Simulation summary

With r²SCAN+rVV10, we obtain for a single W adatom on Ta(110) with 0.25 ML Ge substituted into the top layer (remark: the adatom is metastable, as it's lower once it enters or rearranges the surface; the clean slab's structure differs between functionals; the added element's arrangement is assumed) an adatom–surface-atom exchange energy of -1.546 eV.
With DFT (PBEsol), we obtain for a single Bi adatom on Rh(110) an adatom–surface-atom exchange energy of 1.027 eV.
Calculations on a single Ag adatom on Cu(110) with r²SCAN+rVV10 yield an adatom–surface-atom exchange energy of 0.197 eV.
With r²SCAN+rVV10, we obtain for Al/Ag(111) (single adatom, 3% biaxial compression) an adatom–surface-atom exchange energy of -0.418 eV.
With r²SCAN+rVV10, we obtain for a lone Co ad-atom on Al(110) (remark: the adatom is metastable, as it's lower once it enters or rearranges the surface) an adatom–surface-atom exchange energy of -0.603 eV.
With r²SCAN+rVV10, we obtain for a single Ir adatom on Pt(111) (remark: the program warned about an electronic state) an adatom–surface-atom exchange energy of -0.822 eV.